BaTl4 (C2/m) by r²SCAN → N(EF) with SOC 0.33 per eV per atom
Mg2Pt5CuB2 (P4/mbm) by r²SCAN → N(EF) with SOC 0.17 per eV per atom, E_coh (SOC) 5.08 eV per atom
AgMg2GeTe4 (I-42m) by r2SCAN+rVV10 → N(EF) with SOC 0.49 per eV per atom
NbRuPtCu (Pmmm) by r²SCAN → N(EF) with SOC 0.22 per eV per atom, E_coh (SOC) 5.74 eV per atom
Hf2Fe3Ga4 (Fmmm) by r²SCAN → N(EF) with SOC 0.34 per eV per atom
Sn3SbAs2 (Fmm2) by r2SCAN+rVV10 → N(EF) with SOC 0.29 per eV per atom
CaAu2Al (R-3m) by r²SCAN → N(EF) with SOC 0.43 per eV per atom
PdAuAl4 (P4/mmm) by r²SCAN → N(EF) with SOC 0.35 per eV per atom
TlPbCo2Br8 (R-3) by r2SCAN+U+rVV10 → N(EF) with SOC 0.67 per eV per atom
KNiPu2S4 (Cmcm) by r²SCAN → N(EF) with SOC 0.46 per eV per atom
Ti2FeCoSb2 (P-4m2) by r²SCAN → N(EF) with SOC 0.33 per eV per atom
HfV4Mn5 (P4/mmm) by r²SCAN → N(EF) with SOC 0.64 per eV per atom, E_coh (SOC) 4.26 eV per atom
MnTaTe4 (P-3m1) by r2SCAN+rVV10 → N(EF) with SOC 0.47 per eV per atom
Ti4GeSbN2 (P-6m2) by r²SCAN → N(EF) with SOC 0.80 per eV per atom
Ca2Pt3Al9 (C2/c) by r²SCAN → N(EF) with SOC 0.16 per eV per atom, E_coh (SOC) 4.57 eV per atom
Ti5NbSn2 (P-4m2) by r²SCAN → N(EF) with SOC 0.91 per eV per atom
Hf6Ni2S (C2/m) by r²SCAN → N(EF) with SOC 0.75 per eV per atom, E_coh (SOC) 5.92 eV per atom
FeIr5 (Cmmm) by r²SCAN → N(EF) with SOC 0.79 per eV per atom, E_coh (SOC) 6.16 eV per atom
AgAu3Si (Amm2) by r²SCAN → N(EF) with SOC 0.31 per eV per atom
SrCuAu (P-6m2) by r²SCAN → N(EF) with SOC 0.40 per eV per atom
HfTa5 (Cmmm) by r²SCAN → N(EF) with SOC 1.30 per eV per atom, E_coh (SOC) 7.19 eV per atom
Ca2CuAu (P21/m) by r²SCAN → N(EF) with SOC 0.55 per eV per atom
Ti6VBi (Amm2) by r²SCAN → N(EF) with SOC 0.64 per eV per atom
Ag5Au6Zn (C2/m) by r²SCAN → N(EF) with SOC 0.30 per eV per atom